Calculated properties

## W2PtCo2Si4 in P3m1
HSE03+SOC results
V/N: 14.4 Å³/atom